Computed values

Task: estimate the PBEsol result for TlCl in Cmcm (+1% biaxial strain parallel to (100), zero out-of-plane strain).
Answer: hole effective mass (harmonic mean over directions) 0.475 mₑ, E_strain 0.674 meV per atom and average in-plane stress (σxx + σyy)/2 (tensile > 0) 0.462 GPa
Experimentally, unstrained TlCl (CsCl structure, Pm-3m) has a hole mass of 0.58 m_e (along parallel, polaron mass, X point).

Q: What does GFN1-xTB (tight binding) give for WMo3S4Se4 in P3m1 (+1% biaxial strain in the (0001) plane) (remark: doubtful: it relaxed to a cell whose proportions differ from the given one's by over 8%)?
A: The hole effective mass (harmonic mean over directions) is 1.222 mₑ, the E_strain is 2.047 meV per atom and the average in-plane stress (σxx + σyy)/2 (tensile > 0) is 1.748 GPa.

Q: What does mBJ give for Mg4CuGaO6 in P2/m (under 8 GPa) (remark: doubtful)?
A: The hole effective mass (harmonic mean over directions) is 5.023 mₑ.

Q: What does PBE give for BaSrTiPbO6 in Pmm2 ((001) biaxial strain, ε = +0.8%) (remark: doubtful)?
A: The hole effective mass (harmonic mean over directions) is 1.329 mₑ.

Task: estimate the PBE result for YScAlN3 in P3m1.
Answer: hole effective mass (harmonic mean over directions) 0.422 mₑ, arithmetic mean of the Voigt and Reuss shear moduli 109.5 GPa, aggregate Young's modulus Y (VRH) 275.6 GPa, elastic stiffness coefficient c11 348.4 GPa and elastic stiffness coefficient c12 126.7 GPa

Task: estimate the r2SCAN result for PbHgS2 in P-4m2 (remark: doubtful).
Answer: hole effective mass (harmonic mean over directions) 0.999 mₑ

Q: What does PBE give for matlockite-type SrFBr (remark: doubtful)?
A: The hole effective mass (harmonic mean over directions) is 1.226 mₑ.

Task: estimate the PBEsol+D3 result for Al2CS in P3m1.
Answer: hole effective mass (harmonic mean over directions) 0.522 mₑ

Q: What does WC give for In2AlP2As in P3m1?
A: The hole effective mass (harmonic mean over directions) is 0.133 mₑ.

Q: What does PBEsol give for Sr2HgCrS4 in P4/mmm (+1.5% shear strain between [001] and [100])?
A: The hole effective mass (harmonic mean over directions) is 0.147 mₑ, the largest atomic spin magnetic moment is 2.800 μ_B, the E_strain is 0.020 meV per atom and the shear stress is 0.018 GPa.

Task: estimate the PBE result for NaLaZr2O6 in P4/mmm (remark: doubtful).
Answer: hole effective mass (harmonic mean over directions) 1.722 mₑ

Q: What does LDA give for Al2GaBAs4 in P-42m ((001) biaxial strain, ε = -1.2%)?
A: The hole effective mass (harmonic mean over directions) is 0.239 mₑ.